Calculations on La2CuOsSi6 (Amm2, #38) with PET-OMAD-S (machine-learned potential) yield a bulk elastic modulus of 107 GPa.

With r²SCAN, we obtain for Sc3AlO (Pm-3m, #221) a bulk elastic modulus of 109 GPa.